Ba2SrTi2O7 (barium strontium titanium oxide) (I4/mmm, tetragonal) by HSE06 → magnetization M 0.00 Bohr magnetons per atom
TaNiB (Cmcm) by r2SCAN+rVV10 → magnetization M 0.00 Bohr magnetons per atom
Hf2Sn (P63/mmc) by r²SCAN → magnetization M 0.00 Bohr magnetons per atom
DyReB4 (dysprosium rhenium boride) (Pbam, orthorhombic) by r²SCAN (remark: 4f moments left out) → magnetization M 0.00 Bohr magnetons per atom
Ho5Si3C (P63/mcm, hexagonal) by r²SCAN (remark: 4f moments left out) → magnetization M 0.00 Bohr magnetons per atom
GdCuO2 (gadolinium copper oxide) (R-3m, rhombohedral) by r2SCAN+U+rVV10 → magnetization M 0.00 Bohr magnetons per atom
wurtzite InP (P63mc, hexagonal) by HSE06 → magnetization M 0.00 Bohr magnetons per atom
La4NiMnTi2O12 (P-1) by r2SCAN+U → magnetization M 0.00 Bohr magnetons per atom
FeCo4Ni7 (P-1) by r²SCAN → magnetization M 1.28 Bohr magnetons per atom
ScHf3N4 (Pm-3m) by r²SCAN → magnetization M 0.00 Bohr magnetons per atom
Na-Cu-Au compound NaCuAu (P4/nmm, tetragonal) by r2SCAN+rVV10 → magnetization M 0.00 Bohr magnetons per atom
Cd32SnTe31 (cadmium tin telluride) (P-43m, cubic) by r2SCAN+rVV10 → magnetization M 0.03 Bohr magnetons per atom
CuHg2AlS4 (copper mercury aluminum sulfide) (I-4, tetragonal) by r2SCAN+rVV10 → magnetization M 0.00 Bohr magnetons per atom
Ba7TiTa16O48 (P-31m) by r2SCANh (remark: the magnetic order is undecided) → magnetization M 0.03 Bohr magnetons per atom
Al31Ge16BiS16 (P2) by r2SCANh → magnetization M 0.00 Bohr magnetons per atom
Pm2SeO6 (P21/c, monoclinic) by r²SCAN (remark: 4f moments left out) → magnetization M 0.00 Bohr magnetons per atom